Computed values

Task: estimate the r2SCAN+rVV10 result for Sr(OH)F in No. 62.
Answer: density 4.43 g cm⁻³, energy relative to competing phases -2 meV/atom and atomisation energy per atom 4.87 eV/atom

Q: What does HSE06 give for RbPbF3 in R3c?
A: The calculated direct band gap is 5.51 eV, the density is 5.42 g cm⁻³ and the energy relative to competing phases is -20 meV/atom.